Computed values

Within DD-r2SCANH, Ge2 Na2 Se6 Zn1 (space group Fmmm) is found to have a calculated widest DOS gap near the Fermi level EF of 2.910 eV and a calculated E_LUMO − E_HOMO of 2.910 eV. Measurements on Ge2 Na2 Se6 Zn1 (tetragonal) find a band gap of 2.36 eV.